First-principles data

amorphous-phase Si2N2O, reaction Si-N + H2O → Si-OH + H-N of one molecule with one Si-N bond, at one 1.88 Å bond picked for a low transition state, with the attacked Si bonded to 4 N, and the leaving N to 3 Si at angles of 89° and 156° to the bond, in the product | r²SCAN+rVV10 (remark: a learned potential made the glass) | Bader charge on the attacked Si atom 3.11 e | net Bader charge on the departing N -2.04 e | AIM charge on the oxygen atom from the reactant molecule -1.45 e | Bader effective charge of the H atom that undergoes transfer 0.49 e
gaseous GaCl(PH3)⁺, doublet, cation of: chloro(phosphine)gallium | ωB97X-D3(BJ) | Ga Hirshfeld charge 0.56 e | Cl Hirshfeld charge -0.10 e | phosphine Hirshfeld charge 0.54 e | spin population (Hirshfeld) of the gallium atom 0.68 | spin population (Hirshfeld) of the chlorine atom 0.13 | Hirshfeld spin population of the coordinated phosphine 0.18
surface reaction CH3C(C)C(C)CH3(ads) + O(ads) → CH3C(C)C(C)CH2(ads) + OH(ads) on Ru(10-11) | harmonic transition-state theory on optB88-vdW//rev-vdW-DF2 (remark: the same calculation in rev-vdW-DF2 missed its lab check on barriers) | log10 of the forward rate coefficient in s⁻¹ per surface site at 200 °C, for unit coverages of the reactants 1.6 | log10 of the forward rate coefficient in s⁻¹ per surface site at 300 °C, for unit coverages of the reactants 3.5 | log10 of the forward rate coefficient in s⁻¹ per surface site at 400 °C, for unit coverages of the reactants 4.8 | log10 of the reverse reaction rate per site in s⁻¹ at unit coverages and 300 °C 9.9
amorphous InGaZnO4, In atom (bonded to 5 O at 2.06 to 2.21 Å), defect-free, quenched sample 4 | LAK on r²SCAN geometries (remark: such values missed their lab check, which had only other elements; a learned potential made the glass) | indium-115 quadrupolar coupling C_Q -124 MHz
gaseous GaMe2(CF3)⁺, doublet, cation of: dimethyl(trifluoromethyl)gallium | ωB97X-D3(BJ) | zero-point energy 2.340 eV
the gas-phase protolysis MoO2Br2 + HI → MoO2BrI + HBr | ωB97X-D3(BJ) | activation entropy at 298 K and 1 bar relative to the separated reactants on the singlet surface -145.4 J/(mol K) | ZPE contribution to ΔH‡ relative to the separated reactants on the singlet surface -2.9 kJ mol⁻¹
adsorbate-free Si(001)-2×1 with SB steps in the rebonded configuration, reaction SiHCl3(g) → SiCl3* + H* (dissociative adsorption) at two neighbouring rebonded atoms at a step's foot (bare Si and bare Si), 4.73 nm² cell | RPBE//r²SCAN+rVV10 (remark: r2SCAN+rVV10 missed its lab check on barriers; a structure isn't fully relaxed; its electronic state is in doubt; the steps were kept buckled, though a level form with spins is lower in some methods) | E_a (relative to the adsorbed state) 0.17 eV | E_TS − E(separated reactants) 0.39 eV | activation energy for the back reaction 2.07 eV | energetic span of the reaction path (largest rise from any state to a later one) 0.39 eV
zinc-blende boron phosphide (#216), substitutional gallium on the boron site, neutral, 1e20 defects/cm³ | HSE06 (partly with r²SCAN force constants) + T-matrix and Boltzmann transport (remark: the same calculation in r2SCAN missed its lab check) | κ_ph at 300 K for a 20 nm phonon-boundary scattering length 27.5 W/m-K | κ_ph at 300 K for a 100 nm phonon-boundary scattering length 60.8 W/m-K | κ_ph at 300 K for a 1000 nm phonon-boundary scattering length 102 W/m-K
monoclinic β polymorph of Ga2O3 (C2/m) with Ga-site Zr doping (site fraction 8.33%, dopant density 3.2×10²¹/cm³), periodic array of neutral dopants, site beside 6 O, at the undoped r2SCAN lattice, no spin-orbit coupling | r2SCAN meta-GGA (remark: not checked against measurements) | impurity potential seen by electrons 1.74 eV from E_C at a crystal momentum transfer of 0.87 Å⁻¹ (rms matrix element × V_cell) 23 eV Å³
Fe–Rh pair (neutral atoms, isolated), lowest electronic state found, relative to the separate atoms | scalar-relativistic r²SCAN (remark: not checked against measurements) | E_int at R = 2 Å -2.809 eV
non-crystalline Si3N4 with 4.3 surface NH2 and 4.3 surface NH per square nanometer, reaction N-H* + Hf(MeCp)2Me(OMe) → N-Hf(MeCp)2Me* + MeOH (Hf(MeCp)2Me(OMe) = methoxo(methyl)bis(methylcyclopentadienyl)hafnium), 1.16 nm² cell | HSE06-D3(BJ)//r²SCAN+rVV10 (remark: r2SCAN+rVV10 missed its lab check on barriers; its edge-sharing tetrahedra may be unusually reactive; one patch of a glass that a learned potential made; the slab has a lower form) | activation energy E_a referenced to the adsorbed state 0.95 eV | energy of the transition state with respect to the separated reactants -0.25 eV
Ge substituting for one Mo atom at a depth of 1.4 Å in Mo(100) | rev-vdW-DF2 (remark: run without spin, though it may be magnetic) | perpendicular height of germanium measured from the outermost atoms of the clean surface -1.45 angstrom | displacement Δr of Ge from its nominal lattice site 0.22 angstrom | d_min(Ge–Mo) 2.52 angstrom | partial charge on Ge from Bader analysis -0.42 e | Δr_max (host atoms) 0.40 angstrom